DFT results

Q: What does MACE-MPA-0 (machine-learned potential) give for ScGa$_3$Al$_3$N$_7$ (space group Cm, monoclinic) (-3% [010] uniaxial strain)?
A: The volume is 11.4 Å³ per atom.

Q: What does DFT (PBEsol) give for In4AlP2Sb3 (space group C2)?
A: The volume is 29.1 Å³ per atom.

Q: What does PET-OMat-S (machine-learned potential) give for Zr$_3$NbCN$_2$ (space group Imm2, orthorhombic)?
A: The volume is 13.8 Å³ per atom.

Task: estimate the MACE-MPA-0 (machine-learned potential) result for CoFe$_3$N$_4$ (space group Amm2, orthorhombic).
Answer: volume 9.7 Å³ per atom